According to DFT-PBEsol, Rh$_{4}$Ru(001) [No. 87] (3.8-Å-thick slab) has a density of states within about 0.2 eV of the Fermi level of 2.094 states/eV per atom.

According to DFT (r2SCAN), Zr$_\text{Nb}$ in 2H-NbSe$_{2}$ (substituted fraction x = 1/8) (remark: doubtful: the cells may differ in a second way, such as a distortion that only some of them made, so their differences needn't come from the stated change) has a density of states within about 0.4 eV of the Fermi level of 0.601 states/eV per atom.

At the hybrid DFT (HSE06) level, MnSrTeO$_{6}$(11$\bar{2}$0) [No. 149] (10.2-Å-thick slab) shows a surface energy of 1.23 J/m².

At the DFT (LDA) level, Ca3Ag2Zn7 [R-3m] shows a density of states within about 0.4 eV of the Fermi level of 0.469 states/eV per atom.